Task: estimate the DFT (r2SCAN) result for Bi2 Nb1 Zr6 (P-62m).
Answer: Bi 6p orbital occupancy per atom 3.6 and occupied Bi 6p band centre relative to EF -3.50 eV

Q: What does hybrid DFT (HSE06) give for Cu2 La1 O8 Ra2 Ta1 (P4/mmm)?
A: The largest sphere-integrated Cu moment magnitude is 0.68 μ_B.

Task: estimate the r²SCAN+rVV10 result for SrPdBi3 (Pmn21).
Answer: unscreened intraband plasma energy 3.66 eV, lowest principal unscreened plasma frequency 3.54 eV, lowest plasmon energy ħω_pl 11.40 eV, LSPR quality factor −ε′/ε″ (λ = 633 nm) 0.11, solar energy absorption of an opaque layer 41 % and T_lum (film thickness 10 nm) 26 %

Q: What does DFT (r2SCAN) give for K8 Mo6 O24 Th1 (P-1)?
A: The average atomic basin volume of potassium from Bader analysis is 19.3 Å3, the average atomic basin volume of thorium from Bader analysis is 17.2 Å3, the average atomic basin volume of molybdenum from Bader analysis is 11.0 Å3 and the average atomic basin volume of oxygen from Bader analysis is 17.2 Å3.

Q: What does DFT (r2SCAN) give for Al1 Cu1 Fe1 (P4/nmm)?
A: The Fe local moment is 2.48 μ_B and the Al local moment is -0.06 μ_B.

Q: What does r²SCAN+U give for Ba1 F7 Mn1 V1 (C2/c)?
A: The NV (300 K) is 9.2e+20 cm^-3, the separation of the two highest valence bands in the VBM spin channel is 0.00 eV and the absolute energy difference between the majority- and minority-spin VBMs is 2.77 eV.

Q: What does r²SCAN+rVV10 give for Mg1 Se8 Sr3 Y3 (R-3m)?
A: The L* value is 47, the redness (a*) is -1, the CIE 1976 b* coordinate is -7 and the C* (CIELAB color) is 7.

Q: What does r²SCAN+U give for quadruple perovskite SmCu3Fe4O12?
A: The EFG asymmetry (Fe) is 0.00, the O-site Vzz is 8.34 ×10²¹ V/m², the EFG asymmetry (O) is 0.99, the absolute value of the nuclear quadrupole coupling constant of oxygen is 5.16 MHz and the maximum oxygen nuclear quadrupole resonance (NQR) frequency is 1.37 MHz.

Task: estimate the DFT (r2SCAN) result for Pt2 Sc1 Zn1 (I4/mmm).
Answer: ħω_p 5.55 eV, r.m.s. Fermi speed 8.30 ×10⁵ m/s, ρ·λ 13.5 ×10⁻¹⁶ Ω m², plasma frequency along the direction where it is lowest 3.71 eV, largest principal plasma frequency 8.05 eV and best-axis ρλ 6.40 ×10⁻¹⁶ Ω m²

Task: estimate the r²SCAN+rVV10 result for rock salt PbSe.
Answer: average atomic basin volume of lead from Bader analysis 25.7 Å3 and average atomic basin volume of selenium from Bader analysis 32.2 Å3

Task: estimate the DFT (r2SCAN) result for Al1 Pd1 Ru1 Zn1 (F-43m).
Answer: distance between the nearest palladium and aluminum atoms 2.60 Å, distance between the nearest palladium and zinc atoms 2.60 Å and distance between the nearest ruthenium and zinc atoms 2.60 Å

Task: estimate the DFT (r2SCAN) result for the 119Sn Mössbauer parameters of Ge1 Rh5 Sn1 (P4/mmm).
Answer: Sn isomer shift relative to CaSnO3 or SnO2 1.30 mm/s, QS(Sn) 0.20 mm/s, Sn-site Vzz -2.45 ×10²¹ V/m² and EFG asymmetry (Sn) 0.00

Q: What does r²SCAN+U give for Ce1 O8 U3 (Cmmm)?
A: The absolute value of the spin moment μS at the Ce site (SOC included) is 0.80 μ_B and the total spin moment (SOC included) is 5.68 μB per formula unit.

Task: estimate the DFT (r2SCAN) result for Y2FeCuC (P4/mmm) (remark: metallic, and in good metals electrons carry most of the heat).
Answer: bulk/shear modulus ratio 1.73, compressional wave velocity 5.56 km s⁻¹, shear wave velocity 3.18 km s⁻¹, average sound velocity 3.53 km s⁻¹, θ_Debye 401 K and minimal lattice thermal conductivity (k_min) 0.96 W/(m·K)

Q: What does r²SCAN+rVV10 give for demicheleite-(Br) (BiSBr) (Pnma)?
A: The average atomic basin volume of bismuth from Bader analysis is 22.8 Å3, the average atomic basin volume of sulfur from Bader analysis is 25.9 Å3 and the average atomic basin volume of bromine from Bader analysis is 33.4 Å3.

Q: What does DFT (r2SCAN) give for Fe2PtCu (P4/mmm)?
A: The ε″ (interband, 3 eV) is 13 and the ε″ (interband, 5 eV) is 6.6.

Q: What does r²SCAN shifted to the HSE06 gap give for BiNbO4 (C2/c)?
A: The long-wavelength index of refraction is 2.36, the electronic contribution to the dielectric constant is 5.59, the refractive index at 589 nm is 2.47, the Δn (long-wavelength limit) is 0.191, the birefringence value (Δn) at λ = 589 nm is 0.225 and the V-number is 18.

Q: What does DFT (r2SCAN) give for ScZrFeCu (F-43m)?
A: The ħω_p is 4.83 eV, the r.m.s. Fermi speed is 4.11 ×10⁵ m/s, the ρ·λ is 9.21 ×10⁻¹⁶ Ω m² and the degree of transport spin polarisation is 26 %.

Task: estimate the DFT (r2SCAN) result for B4 Ir3 Rh3 Y2 (P2/m).
Answer: average atomic basin volume of yttrium from Bader analysis 13.8 Å3, average atomic basin volume of rhodium from Bader analysis 15.9 Å3, average atomic basin volume of iridium from Bader analysis 17.8 Å3 and average atomic basin volume of boron from Bader analysis 7.5 Å3

Task: estimate the r²SCAN+rVV10 shifted to the HSE06 gap result for Cl1 Ra1 Se1 (Immm).
Answer: RI at 589 nm (along a) 1.93, refractive index at 589 nm for light polarized along b 2.15 and nc(589 nm) 1.91

Task: estimate the DFT (r2SCAN) result for Ag1 Au2 In3 Sr1 Y2 (Amm2).
Answer: second-order elastic constant C44 37.1 GPa, second-order elastic constant C55 54.5 GPa and second-order elastic constant C66 45.4 GPa

Task: estimate the DFT (r2SCAN) result for Mg1 Mo1 Pt2 (P4/mmm).
Answer: ΔEf -0.56 eV/atom

Task: estimate the r²SCAN+rVV10 result for Ac1 Ag1 Sr1 Te3 (P2_1/m).
Answer: Ac-site Vzz -3.91 ×10²¹ V/m² and EFG asymmetry (Ac) 0.55

Q: What does DFT (r2SCAN) give for Li4 O6 Os1 Y1 (C2)?
A: The max. atomic-sphere spin moment ms is 1.38 μ_B.

Q: What does r²SCAN with spin–orbit coupling give for Nb2Ir2InBi (I-42d)?
A: The VB spin splitting is 0.00 meV, the valence-band linear Rashba/Dresselhaus spin-splitting coefficient is 0.09 eV Å and the energy separation of the spin-split conduction bands is 0.00 meV.

Task: estimate the r²SCAN+U result for Mn1 O6 Sr2 Ta1 (C2/m).
Answer: average atomic basin volume of strontium from Bader analysis 15.8 Å3, average atomic basin volume of manganese from Bader analysis 7.7 Å3, average atomic basin volume of tantalum from Bader analysis 8.8 Å3 and average atomic basin volume of oxygen from Bader analysis 12.9 Å3

Q: What does DFT (r2SCAN) give for Ca3 Rh2 Si2 (Pbcm)?
A: The ħω_p is 1.79 eV, the r.m.s. Fermi speed is 2.73 ×10⁵ m/s, the ρ·λ is 47.4 ×10⁻¹⁶ Ω m², the plasma frequency along the direction where it is lowest is 0.85 eV, the largest principal plasma frequency is 2.26 eV and the best-axis ρλ is 34.3 ×10⁻¹⁶ Ω m².

Task: estimate the DFT (r2SCAN) result for Ba2HgB2S6 (C2/m).
Answer: electron m* (∥ b) 0.23 m₀, effective mass of electrons at an angle of 2° to the crystallographic a axis 1.3 m₀ and electron mass 2° off the ab-plane normal 2.9 m₀

Q: What does DFT (r2SCAN) give for SrMg8Ir4 (I4/mmm)?
A: The mean net atomic charge of Sr from Bader analysis is 1.28 e, the mean net atomic charge of Mg from Bader analysis is 1.42 e and the mean net atomic charge of Ir from Bader analysis is -3.17 e.

Task: estimate the DFT (r2SCAN) result for Al2 Pd4 Sc1 Ti1 (P4/mmm).
Answer: reflectivity (450 nm) 38 %, reflectivity (550 nm) 45 %, reflectivity (633 nm) 51 % and reflectivity (650 nm) 51 %

Task: estimate the DFT (r2SCAN) result for Mo1 Nb6 Ta5 (Cmmm).
Answer: Ta 5d partial density of states at the Fermi level per eV per Ta atom 1.12, Nb 4d partial density of states at the Fermi level per eV per Nb atom 1.09 and Mo 4d partial density of states at the Fermi level per eV per Mo atom 0.68

Task: estimate the r²SCAN shifted to the HSE06 gap result for As1 O5 Pu1 Tl1 (C2/c).
Answer: direct-transition absorption onset at α = 1 × 10⁴ cm⁻¹ 3.16 eV, computed offset of the absorption onset above the band gap 0.39 eV, direct-transition absorption onset at α = 10 × 10⁴ cm⁻¹ 3.28 eV, absorption coefficient at 589 nm from direct transitions 0.00 per μm and ideal PCE at 0.5 μm absorber thickness (direct transitions only) 2.9 %